ZnGaSn2 (space group P4/mmm) / r2SCAN / interband ε2 (0.5 eV): 124 / interband ε2 (0.75 eV): 68 / interband ε2 (1 eV): 53 / interband ε2 (1.25 eV): 58 / interband ε2 (1.5 eV): 40 / interband ε2 (2 eV): 18